{"formula": "Na2NiSnO4", "sg": "P2/m", "case": "neutral Na vacancy (site 2 of 2), 32-atom cell", "xc": "r2SCAN", "mean outward shift of the defect site's first shell of neighbours [Å]": 0.096, "largest shift of a host atom [Å]": 0.127}